First-principles data

We ran hybrid DFT (HSE06) on beta′-Mg9Si5 and found that its computed direct gap Eg^dir is 0.45 eV, its computed Eg (with SOC) is 0.17 eV and its computed minimum direct band gap with spin-orbit coupling is 0.47 eV. When C12H9BrClN3O3 [Cc] is calculated with r2SCAN+rVV10, the energy separation ΔE to the next valence band is 0.00 eV.